Computed values

Q: What does DFT-r2SCAN give for an O atom (bonded to 2 In and 1 Ga; to 3 In and 1 Ga without the defect; 3.79 Å from the defect) at an O vacancy holding one H (charge +1; as H on metal; the missing O was bonded to 4 In; nearest metals In at 2.0 Å, In at 2.3 Å, In at 2.4 Å, In at 2.5 Å and In at 3.3 Å) in amorphous In-Ga oxide (In:Ga = 2:1) (remark: such values missed their lab check; a learned potential made the glass; includes a lasting rearrangement of the glass)?
A: The ¹⁷O quadrupolar coupling constant C_Q is 5.27 MHz and the ηQ is 0.18.

Task: estimate the LAK on r2SCAN geometries result for an O atom (bonded to 2 In and 1 Ga; 3.78 Å from the defect) at interstitial H (charge -1; as H on metal; nearest metals Ga at 1.7 Å, In at 2.1 Å, In at 2.1 Å, In at 2.9 Å and Ga at 3.2 Å) in non-crystalline In–Ga–Zn oxide with [In]:[Ga]:[Zn] = 3:2:1 (remark: such values missed their lab check; a learned potential made the glass; usually not the lowest form at this charge).
Answer: ¹⁷O quadrupolar coupling constant C_Q 1.68 MHz

Q: What does DFT-r2SCAN give for an O atom (bonded to 2 In and 2 Zn; 3.15 Å from the defect) at an O vacancy (charge 0; the missing O was bonded to 1 In and 3 Zn; nearest metals Zn at 1.7 Å, Zn at 1.7 Å, Zn at 1.7 Å, In at 2.5 Å and In at 3.4 Å) in amorphous In-Zn-O with In:Zn = 1:5 (remark: such values missed their lab check; a learned potential made the glass)?
A: The ¹⁷O quadrupolar coupling constant C_Q is -2.08 MHz and the ηQ is 0.41.

Task: estimate the HSE06 on r2SCAN geometries result for an O atom (bonded to 2 Ga and 1 Zn; 2.77 Å from the defect) at an O vacancy (charge 0; the missing O was bonded to 1 Ga and 3 Zn; nearest metals Zn at 1.4 Å, Ga at 1.7 Å, Zn at 2.5 Å, Zn at 2.7 Å and Zn at 2.8 Å) in amorphous Ga-Zn-O with Ga:Zn = 1:2 (remark: such values missed their lab check; a learned potential made the glass).
Answer: ¹⁷O quadrupolar coupling constant C_Q 4.19 MHz

Task: estimate the HSE06 on r2SCAN geometries result for an O atom (bonded to 2 In and 2 Zn; 2.53 Å from the defect) at an O vacancy (charge +2; the missing O was bonded to 1 In, 1 Ga and 2 Zn; nearest metals Ga at 2.2 Å, Zn at 2.2 Å, Zn at 2.3 Å, In at 2.5 Å and Zn at 2.9 Å) in amorphous In-Ga-Zn oxide (In:Ga:Zn = 1:3:6) (remark: such values missed their lab check; a learned potential made the glass).
Answer: ¹⁷O quadrupolar coupling constant C_Q 5.61 MHz

Q: What does HSE06 on r2SCAN geometries give for an O atom (bonded to 3 Ga at 1.83 to 1.98 Å) (the lower in coupling of 2 such) in amorphous form of Ga2O3 (non-defective cell, melt-quench realization 8) (remark: such values missed their lab check; a learned potential made the glass)?
A: The ¹⁷O quadrupolar coupling constant C_Q is 4.45 MHz.

Task: estimate the LAK on r2SCAN geometries result for an O atom (bonded to 2 Ga and 1 Zn; 2.37 Å from the defect) at interstitial H (charge -1; as H on metal; nearest metals Zn at 1.7 Å, Ga at 1.7 Å, Zn at 2.5 Å, Ga at 2.9 Å and Ga at 3.1 Å) in amorphous Ga-Zn-O with Ga:Zn = 5:1 (remark: such values missed their lab check; a learned potential made the glass; usually not the lowest form at this charge).
Answer: ¹⁷O quadrupolar coupling constant C_Q 5.43 MHz

Task: estimate the DFT-r2SCAN result for an O atom (bonded to 3 Ga; 3.73 Å from the defect) at an O vacancy (charge +2; the missing O was bonded to 4 Ga; nearest metals Ga at 2.2 Å, Ga at 2.3 Å, Ga at 3.1 Å, Ga at 3.1 Å and Ga at 3.1 Å) in amorphous In-Ga-O with In:Ga = 1:5 (remark: such values missed their lab check; a learned potential made the glass; includes a lasting rearrangement of the glass).
Answer: ¹⁷O quadrupolar coupling constant C_Q 4.78 MHz and ηQ 0.41